DFT results

A Ru-for-Al substitution in Al<sub>4</sub>Sb<sub>3</sub>As (P-43m) (ordered alloy) was studied in r2SCAN+rVV10 with HSE06 band edges, where its highest thermodynamically stable charge state equals 1 e and its lowest stable charge state equals -1 e.
Within DD-RSH-CAM, a Mg-for-Al substitution in rhombohedral LaAlO<sub>3</sub> (remark: a lower state may be missing; a further charge may be stable; this method missed its lab check) is found to have a highest thermodynamically stable charge state of 1 e and a lowest stable charge state of -1 e.
A W interstitial in Ga<sub>7</sub>AlAs<sub>8</sub> (gallium aluminum arsenide) (F-43m) (ordered alloy) was studied in r2SCAN with HSE06 band edges (remark: a lower state may be missing; a further charge may be stable), where its highest thermodynamically stable charge state equals 2 e and its lowest stable charge state equals 0.00 e.
Within HSE, a Co-for-Sc substitution in bixbyite Sc<sub>2</sub>O<sub>3</sub> (Wyckoff 8a site, 6-fold coordinated by O, mean neighbour distance 2.12 Å) (remark: a charge may not be stable; the carriers may be the host's own; a further charge may be stable; this method missed its lab check) is found to have a highest thermodynamically stable charge state of 4 e.